DFT results

With PET-MAD-S 1.6 (machine-learned potential), we obtain for Al₄ZnIr₅ (P4/mmm) an arithmetic mean of the Voigt and Reuss shear moduli of 124.8 GPa, an E_VRH of 313.1 GPa, a stiffness matrix element C11 of 368.0 GPa, a stiffness matrix element C12 of 136.6 GPa, a stiffness matrix element C13 of 132.7 GPa and a stiffness matrix element C33 of 366.6 GPa.
With Stillinger-Weber (force field), we obtain for Cd₃HgSTe₃ (Amm2) an arithmetic mean of the Voigt and Reuss shear moduli of 20.51 GPa, an E_VRH of 53.66 GPa, a polycrystalline Poisson's ratio ν (Hill average) of 0.308, an isotropic aggregate V_P of 3.430 km/s, a S-wave velocity of the polycrystalline material of 1.807 km/s and a Debye temperature from elastic constants of 190.5 K.
Calculations on CdBeSeTe (I2₁2₁2₁) with PET-OMAD-S (machine-learned potential) yield an arithmetic mean of the Voigt and Reuss shear moduli of 24.87 GPa, an E_VRH of 64.67 GPa, a polycrystalline Poisson's ratio ν (Hill average) of 0.300, an isotropic aggregate V_P of 3.957 km/s, a S-wave velocity of the polycrystalline material of 2.115 km/s and a Debye temperature from elastic constants of 242.2 K.
Calculations on Ba2AsI (R-3m) with PET-OMAD-S (machine-learned potential) yield an arithmetic mean of the Voigt and Reuss shear moduli of 12.58 GPa, an E_VRH of 32.08 GPa, a stiffness matrix element C11 of 42.63 GPa, a stiffness matrix element C12 of 12.93 GPa, a stiffness matrix element C13 of 17.62 GPa and a stiffness matrix element C33 of 32.65 GPa.
Calculations on AlGaBN₃ (Imm2) with PET-MAD-S 1.6 (machine-learned potential) yield an arithmetic mean of the Voigt and Reuss shear moduli of 156.9 GPa, an E_VRH of 386.5 GPa, a polycrystalline Poisson's ratio ν (Hill average) of 0.232, a H_V (empirical estimate) of 23.69 GPa, an isotropic aggregate V_P of 9.920 km/s and a S-wave velocity of the polycrystalline material of 5.862 km/s.
With PET-MAD-S 1.6 (machine-learned potential), we obtain for Mg4TeS3 (P-43m) an arithmetic mean of the Voigt and Reuss shear moduli of 19.69 GPa, an E_VRH of 52.36 GPa, a highest zone-center phonon frequency of the computed cell of 343.4 cm⁻¹, an alloy formation enthalpy from the F-43m parent compounds MgTe and MgS of 43.96 meV/atom, a polycrystalline Poisson's ratio ν (Hill average) of 0.330 and an isotropic aggregate V_P of 5.409 km/s.
Calculations on barium orthothiosilicate (Ba₂SiS₄) (P2₁/m) with PET-OMat-S (machine-learned potential) yield an arithmetic mean of the Voigt and Reuss shear moduli of 12.96 GPa, an E_VRH of 33.30 GPa, a polycrystalline Poisson's ratio ν (Hill average) of 0.284, an isotropic aggregate V_P of 3.444 km/s, a S-wave velocity of the polycrystalline material of 1.890 km/s and a Debye temperature from elastic constants of 206.2 K.
Calculations on NbRhNi2 (P4/mmm) with SevenNet-l3i5 (machine-learned potential) yield an arithmetic mean of the Voigt and Reuss shear moduli of 60.41 GPa, an E_VRH of 166.6 GPa, a stiffness matrix element C11 of 309.1 GPa, a stiffness matrix element C12 of 205.4 GPa, a stiffness matrix element C13 of 192.6 GPa and a stiffness matrix element C33 of 270.9 GPa.
Calculations on InVF₃ (Pm-3m) with PBE0 yield an arithmetic mean of the Voigt and Reuss shear moduli of 28.88 GPa, an E_VRH of 76.64 GPa, a largest atomic spin magnetic moment of 2.450 μ_B and a polycrystalline Poisson's ratio ν (Hill average) of 0.327.
With MACE-MPA-0 (machine-learned potential), we obtain for Pt5Mg (P4/mmm) an arithmetic mean of the Voigt and Reuss shear moduli of 66.46 GPa, an E_VRH of 180.2 GPa, a stiffness matrix element C11 of 332.7 GPa, a stiffness matrix element C12 of 113.7 GPa, a stiffness matrix element C13 of 178.3 GPa and a stiffness matrix element C33 of 264.0 GPa.
With DFT-PBEsol, we obtain for Ag2InGaTe4 (I-42m) an arithmetic mean of the Voigt and Reuss shear moduli of 15.38 GPa, an E_VRH of 41.58 GPa, a stiffness matrix element C11 of 59.06 GPa, a stiffness matrix element C12 of 40.27 GPa, a stiffness matrix element C13 of 40.65 GPa and a stiffness matrix element C33 of 60.41 GPa.
Calculations on ordered Rb₀.₅Cs₀.₅O₃ (Cmmm) with MACE-MPA-0 (machine-learned potential) (remark: doubtful: it relaxed to a cell whose proportions differ from the given one's by over 8%) yield an arithmetic mean of the Voigt and Reuss shear moduli of 5.19 GPa, an E_VRH of 13.93 GPa, a polycrystalline Poisson's ratio ν (Hill average) of 0.342, an isotropic aggregate V_P of 2.645 km/s, a S-wave velocity of the polycrystalline material of 1.298 km/s and a Debye temperature from elastic constants of 156.8 K.